When the (100) surface of K2CdGeSe4 (space group I-4) (3.8 Å film) is calculated with HSE, the theoretical direct band gap is 2.549 eV. When neutral niobium on the tungsten site (site 3 of 3) in NbW3S5Se3 (space group P3m1) (36-atom simulation cell) is calculated with HSE06+D3(BJ), the electronic density of states near the Fermi level (within about 0.4 eV) is 0.227 states/eV per atom. When the (100) surface of Al6AsSb5 (space group C2) (12.9 Å film) is calculated with PET-MAD-S 1.6 (machine-learned potential), the specific surface energy is 0.65 J/m². We ran r2SCAN+SOC on Li2SrAg2P2 (space group R-3m) and found that its electronic density of states near the Fermi level (within about 0.4 eV) is 0.077 states/eV per atom. When the (11-20) facet of dihafnium sulfide (Hf2S) (space group P6_3/mmc) (8.4 Å slab) is calculated with r²SCAN, the WF is 3.41 eV. We ran LDA on oxygen-site nitrogen (4-fold site) in yttrium zirconate (Y2Zr2O7) (space group C2/m) (1 out of 21) and found that its M_tot per cell is 1 μ_B and its max. atomic spin moment m_s is 0.785 μ_B. We ran PET-MAD-S 1.6 (machine-learned potential) on HfNb3C2N2 (space group Cm) and found that its mean atomic volume is 11.2 Å^3/atom. We ran r²SCAN on lithium-site sodium in layered lithium niobite (x_Na = 12.5%) and found that its a is 2.912 Å, its lattice parameter c is 10.57 Å, its average bond length at the dopant site (6 nearest neighbors) is 2.202 Å and its per-atom volume change ΔV/V_0 is 2.117 %. We ran HSE on neutral titanium on the iron site in TiFe3C (space group Pm-3m) (pure-element reservoirs, 35-atom supercell) (remark: doubtful: it includes the strain energy of another functional's geometry) and found that its E_form is -1.14 eV. We ran rev-vdW-DF2 on a neutral S vacancy (site 1 of 7) in HfZr3S7Se (space group P3m1) (36-atom cell) (remark: doubtful: the moment doesn't fit the electron count, so bands are partly filled on this k-mesh) and found that its M_tot per cell is 1.493 μ_B and its max. atomic spin moment m_s is 0.276 μ_B. We ran ωB97X on KAg3ZrSe4 (space group P-43m) and found that its theoretical largest energy gap near the Fermi level is 6.134 eV and its theoretical energy of the lowest unoccupied state relative to the highest occupied state is 6.134 eV. When uranium-site lanthanum in U2Co2In (space group P4/mbm) (1 out of 12) is calculated with HSE, the electronic density of states near the Fermi level (within about 0.4 eV) is 0.662 states/eV per atom. When the (100) facet of La2Au2Al (space group P4/mbm) (11.8 Å slab) is calculated with r²SCAN, the electronic density of states near the Fermi level (within about 0.2 eV) is 0.659 states/eV per atom. We ran r²SCAN on Ag5SF4 (space group I4/m) and found that its electronic density of states near the Fermi level (within about 0.2 eV) is 0.460 states/eV per atom. We ran GGA-PBEsol on Pb substituting for Si (3-fold site) in Sc2FeSi2 (space group C2/m) (1 in 12) and found that its substitutional energy is 2.81 eV. When a (100)-cut slab of Pd8CuIn2 (about 13 Å thick, orientation given in the ordered crystal's axes, with silver in place of the outermost indium) is calculated with HSE03, the theoretical bandgap energy is 0.00 eV.